Simulation summary

## spinel ZnGa₂O₄, temperature: 300
Boltzmann equation in the hybrid HSE06 results
mean lattice thermal conductivity at 300 K by the Boltzmann equation in HSE06: 23.33 W/(m K)
lattice thermal conductivity in its worst direction at 300 K by the Boltzmann equation in HSE06: 23.33 W/(m K)
ratio of the best direction's lattice thermal conductivity to the worst's at 300 K by the Boltzmann equation in HSE06: 1.00
mean width of the phonons, as a share of their frequency, at 300 K by the Boltzmann equation in HSE06: 1.59 %
share of the lattice thermal conductivity that is tunnelling between modes at 300 K by the Boltzmann equation in HSE06: 3.15 %
experiment: thermal conductivity = 22.1 W/(m K) (spinel, single crystal, 298 K)